1. InAlP2 (space group P-4m2), -3% biaxial strain in the (100) plane: PBEsol volume 21.9 Å³ per atom
2. zinc blende BeSe (space group F-43m, #216): PBEsol volume 17.0 Å³ per atom
3. CaNi₂PdZn₂ (space group P-3m1, #164): PBEsol lowest optical phonon at the zone centre (negative if imaginary) 90.27 cm⁻¹
4. CuAu-type InGaAs₂, +1% uniaxial strain along [001]: PET-OMat-S+D3(BJ) (machine-learned potential) volume 25.8 Å³ per atom
5. NbSiSb (space group P4/nmm, #129): LDA (remark: doubtful: it includes the strain energy of another functional's geometry) energy of formation -0.51 eV per atom
6. CaTi₂Ir₂ (space group I4/mmm, #139): PBEsol bulk modulus 138 GPa
7. Zr₂C (space group P-31m, #162): rVV10 calculated band gap 0.00 eV
8. Li₂ScO₆Cl (space group R-3, #148): MACE-MPA-0 (machine-learned potential) lowest optical phonon at the zone centre (negative if imaginary) -185.4 cm⁻¹
9. Ag₆BiSb (space group Pmm2, #25): r2SCAN+D4 energy of formation 0.06 eV per atom
10. ZrTiV10 (space group C2/m): PBEsol+DMFT largest lasting moment of a d shell in the paramagnet 0.682 μB, largest instantaneous moment of a d shell 2.029 μB, mass enhancement of the quasiparticles 1.409
11. CsRbAl₂S₄ (space group C2, #5): r2SCAN calculated band gap 3.95 eV
12. AgCu₂Al₂ (space group P3m1, #156): MS2 density of states within about 0.2 eV of the Fermi level 0.248 states/eV per atom